PBE predicts that VWSSe3 [#156] ((0001) in-plane biaxial strain of +3%, no out-of-plane cell relaxation) has a calculated E_gap of 0.00 eV.
PBE gives alpha-NaS [P-62m] (+3% uniaxial strain along [11-20], other dimensions held) a directionally averaged hole effective mass (harmonic mean) of 1.027 m_e.
PBEsol gives RuRh [R-3m] (-2.25% biaxial strain in the (11-20) plane, other dimensions held) an avg. Fermi velocity vF of 6.361 10⁵ m/s.
PET-OMat-S (machine-learned potential) gives Mn2GaAl2Si [#99] (remark: without LO-TO splitting) an ω_max(Γ) of 352 cm-1.
WC gives zinc silicon nitride [#187] (remark: doubtful: it includes the strain energy of another functional's geometry) a ΔEf of 0.33 eV per atom.
PBEsol predicts that omega-phase zirconium (remark: without LO-TO splitting) has an ω_max(Γ) of 148 cm-1.
PBE0 gives zirconium(IV) chloride [#13] (cell parameters taken from SnCl4) a calculated direct band gap of 5.609 eV.
GFN1-xTB (tight binding) predicts that NbWMo2S8 [#25] (ε_[100] = -3%, uniaxial) has a N(E) within ~0.4 eV of EF of 0.284 states/eV per atom, an elastic strain energy of 7.022 meV per atom and a uniaxial stress σ (positive in tension) of -4.714 GPa.
PBE0 predicts that alpha-germanium monotelluride has a calculated E_gap of 1.23 eV. When it is measured, the optical gap is 0.8 eV (crystalline, approximate absorption edge, probably Burstein-shifted above the true gap).
r2SCAN gives ordered Ge0.5Si0.5O2 [#14] (ε_[001] = +2.25%, uniaxial) a longest Ge bond length in the first coordination shell of 1.897 Å and a strain averaged over the two transverse directions of -0.594 %.
RPBE gives ordered Sn0.25Ge0.75O2 [#12] an electron effective mass m* of 0.24 m_e.
PBEsol+SOC predicts that ordered Ta0.5Nb0.5Ru [#123] has a calculated E_gap of 0.00 eV.